LaAuSi [I41md]
functional: PBE
net magnetic moment μ: 0.00 μB/atom

orthorhombic PtPdFe [Imm2, #44]
functional: r2SCAN
net magnetic moment μ: 1.29 μB/atom

Sm3Y2CuBi3 [P63/mcm]
functional: r2SCAN
remark: 4f moments left out; the magnetic order is undecided
net magnetic moment μ: 0.24 μB/atom

TlSbO3 [R-3]
functional: optB86b-vdW
net magnetic moment μ: 0.00 μB/atom